First-principles data

A 2D form of InBi2Se4 in R-3m (1-layer slab) was studied in r2SCAN+D4+SOC, where its mean density of states in a window of roughly ±0.2 eV centred on E_F equals 0.560 states/eV per atom.
Within PBEsol, Sr4SbTe2Cl in I4/mmm is found to have a Debye temperature derived from elastic moduli of 211.6 K.
A neutral Cu-on-Sn antisite (next to 2 Au, 2 Cu and 8 Pd) in Pd6AuCu2Sn3 in Pmmm (24-atom host supercell, chemical potentials taken from the elemental phases) was studied in PET-OMat-S (machine-learned potential), where its defect formation energy equals 0.6 eV.
A substitutional Cu impurity at the Nb site (site 2 of 2) in NbIr in Pmma (1/12 substitution) was studied in PBEsol, where its substitution energy equals 1.2 eV.
Within mBEEF, a neutral missing N atom (site 4 of 4) in Y3Sc5N8 in P2/m (32-atom host supercell, chemical potentials taken from the elemental phases) (remark: doubtful: it includes the strain energy of another functional's geometry) is found to have a defect formation energy of 3.9 eV.
Within r2SCAN, a (110) thin film of W3GeSi5 (around 9 Å in thickness) is found to have a workfunction of 4.4 eV.
Within MACE-MPA-0 (machine-learned potential), a BaCu2In(10-10) slab in P6_3/mmc (7.8 Å thick) is found to have a surface energy γ of 0.7 J/m^2.
Within PBEsol, a neutral missing Co atom (14-fold site) in PtCoGe in P3m1 (36-atom simulation cell) (remark: doubtful) is found to have a mean radial displacement of the defect's first coordination shell (positive outward) of -0.019 Å and a largest displacement of a host atom of 0.115 Å.